Calculated properties

Compound & Space group & System & Method & Remark & Result \\
\hline
adatom of H on free-standing monolayer ZrNCl (β) & - & - & rev-vdW-DF2 & depends on the cell's size; a carrier spreads over the cell; the same atoms are lower as another defect; not checked against measurements & binding energy of the free neutral atom to the sheet (positive if bound) 0.37 eV \\
protolytic elimination of HCl from Mo(CH$_{3}$O)$_{2}$Cl$_{3}$ + CH$_{3}$OH to form Mo(CH$_{3}$O)$_{3}$Cl$_{2}$ in the gas phase & - & - & ωB97X-D3(BJ) & - & entropy of reaction at 298 K and 1 bar -21.4 J/(mol K); ΔZPVE from reactants to products -9.9 kJ mol⁻¹ \\
corundum (alumina) & - & chlorine–chlorine defect pair (Cl$_{\mathrm{O}}$–Cl$_{\mathrm{O}}$), charge +1, spin 1/2, about C1 symmetry, nucleus: Al with 6 O at 1.93 to 2.01 Å, 2.63 Å from the atom with the most spin & PBEsol on HSE06 geometries & this charge is never the stable one; the isotropic part lacks core polarization & isotropic component of the aluminum-27 hyperfine interaction 245 MHz; ²⁷Al anisotropic hyperfine constant b (A∥ = a + 2b) 13.4 MHz \\
short-circuited Ru(0001)/Pca2_1-Hf$_{0.5}$Zr$_{0.5}$O$_{2}$(111)/Ru(0001) heterostructure & - & 6 cation planes thick, ordered alloy, hcp Ru strained to fit the film, abrupt single-domain model, polarization counted from cubic fluorite, with V in place of all the outermost cations and 1/2 O added for each outermost cation at its top interface, at the bottom electrode & PBEsol with a finer k-mesh on r²SCAN+rVV10 geometries & the same calculation in r2SCAN+rVV10 missed its lab check; sensitive to spin; includes any change in the interface's bonding & n-type SBH difference between polarization states (away from minus toward the electrode) -0.15 eV \\
amorphous Ga-Zn-O with Ga:Zn = 1:2 & - & Ga atom (bonded to 4 O at 1.83 to 1.85 Å), sample 7, generated by quenching, no defect introduced & DFT-r2SCAN & such values missed their lab check; a learned potential made the glass & ⁷¹Ga C_Q 4.6 MHz; η$_{Q}$ 0.89 \\
boron nitride & P6$_{3}$/mmc & hexagonal layered structure stretched along [2$\bar{1}$$\bar{1}$0], all other stress components relaxed & r²SCAN+rVV10 & past the first instability in r2SCAN+rVV10 & deformation energy ΔE at 40% strain in tension 1775.9 meV per atom \\
bare anatase TiO2(101) & - & N atom (in C4H12HfN2; bonded to 2 C and Hf, and to Ti of the surface) of the adsorbed product of the step Hf(NMe2)3* → Hf(NMe2)2* + NMe2* (earlier: Hf(NMe2)4 dissociates at its bond to NMe2), coverage 0.86 per nm² & PBEsol ΔSCF on r²SCAN+rVV10 geometries & its lab check passed, but had no case like this; the product may have lower forms & N 1s BE (vs. E$_{vac}$ of the adsorbate-free surface, one-point calibration to experiment) 403.48 eV \\
rhenium in place of an ruthenium atom in amorphous Ru$_{50}$Zr$_{50}$ & - & averaged over the different sites & RPBE on r²SCAN geometries & not checked against measurements; a learned potential made the glass & substitution energy relative to bulk Re and bulk Ru 0.93 eV \\
otherwise H-covered Si(001)-2×1 & - & reaction Ge2H5* + H* → GeH2* + GeH4(g) (elimination from an adsorbed fragment; the group's GeH3 leaves with the other site's H, and its Ge atom bonds to that site) at the two atoms of one dimer (Si-Ge2H5 and Si-H), 2.36 nm² cell & r²SCAN+rVV10 & not checked against measurements; a higher saddle may lie on the way; other bonds change too; the saddle covers only part of the step & reverse activation barrier E$_{a}$,r with respect to the adsorbed products 1.16 eV \\
MoOCl$_{4}$* → MoCl$_{4}$* + O* on Mo(321) precovered with 5.4 Al/nm² & - & in-plane cell area 1.11 nm² & r²SCAN+rVV10//rev-vdW-DF2 & the same calculation in rev-vdW-DF2 missed its lab check on clean surfaces' barriers & transition-state energy relative to the gas-phase reactant -5.13 eV \\
amorphous Al$_{2}$O$_{3}$ on an amorphous InGaZnO$_{4}$ substrate & - & O atom (bonded to 1 H at 0.97 Å and 1 Sn at 1.96 Å with an angle of 109°; bonded to the added H and Sn; 1.1 Å into the amorphous InGaZnO4 from the interface) at Sn on Ga's site with added H (charge +2; 1.1 Å into the amorphous InGaZnO4 from the interface) in a stack & PBEsol ΔSCF on HSE06 geometries & atoms' shifts narrowly missed their lab check; one small model of the interface; includes a wider rearrangement of the stack & O 1s BE shift vs. the same atom without the defect 1.15 eV; O 1s chemical shift due to initial-state effects, relative to the same atom in the defect-free system 0.64 eV; final-state contribution to the O 1s core-level shift relative to the same atom without the defect 0.51 eV \\
amorphous indium gallium zinc oxide with an atomic ratio of In:Ga:Zn = 3:2:1 & - & O atom (bonded to 2 In, 1 Ga and 1 Zn; 3.24 Å from the defect) at an O vacancy (charge 0; the missing O was bonded to 1 In and 2 Ga; nearest metals Ga at 1.5 Å, Ga at 1.7 Å, In at 2.7 Å, Ga at 3.3 Å and Zn at 3.6 Å) & HSE06 on r²SCAN geometries & such values missed their lab check; a learned potential made the glass; the sign means little, as η is near 1 & ¹⁷O C_Q 2.86 MHz \\
ruthenium & P6$_{3}$/mmc & free-standing 1.17 nm thick (10-10) film, 10 atomic layers thick, both surfaces Ru-terminated and cut 0.78 Å above the subsurface layer, top surface covered by an ordered F overlayer of 8.7 atoms nm⁻² & PBEsol on rescaled r²SCAN geometries & functionals differ widely on its moments & max. site magnetic moment 0.16 μ_B; minimum atomic magnetic moment m$_{min}$ (negative when opposite to the largest moment) 0.00 μ_B; sum of local magnetic moments per 11-atom cell 0.19 μ_B \\
HF$_{2}$⁻/NH$_{4}$⁺ attack on the Si–O bond of Si(NH$_{2}$)(OH)$_{2}$–OSiH$_{3}$ (SiON cluster model) in water & - & with 3 extra water molecules treated explicitly, 1 mol L⁻¹ preassembled etchant, via an associative pathway & ωB97M-V/C-PCM//B3LYP-D4 & this method missed its lab check & ΔG of the product complex vs. separated reactants (25 °C) -13.5 kJ mol⁻¹ \\
F-covered monoclinic ZrO$_{2}$($\bar{1}$11), 18.0 F atoms/nm² & - & reaction Zr* + 4 F* + NH3(g) → Zr vacancy + ZrF4(NH3)(g) at a top Zr atom (originally bonded to 6 F; already out on the surface, 6.4 Å from its lattice site), restructured surface, 1.33 nm² supercell & r²SCAN+rVV10 & not checked against measurements; the surface has many rebuilt forms, and lower ones may exist; the surface is metastable, as it has a lower form & overall reaction energy, normalized per atom removed 1.47 eV \\
polar orthorhombic HfO$_{2}$ (space group 29) with cation-site Gd at 6.25% and compensating O vacancies on 1.56% of the O sublattice & - & (111)-oriented film at -2% epitaxial strain, biaxial, one Hf$_{30}$Gd$_{2}$O$_{63}$ special quasirandom structure, uniform switching through the t-phase & DFT-r2SCAN & not checked against measurements & ferroelectric switching barrier 57.8 meV per formula unit; energy of the polarization-reversed state with respect to the starting state, for a fixed dopant arrangement 27.9 meV per formula unit; c-axis spontaneous polarization, half the polarization change on switching 50.3 μC/cm² \\